First-principles data

triclinic AgAuAl₂STe₃ [P1, #1] | PBEsol (remark: doubtful: the cell and its end members may not have kept one structure) | mixing energy relative to Ag₂Al₂STe₃ and Au₂Al₂STe₃ in the P1 structure 8.266 meV atom⁻¹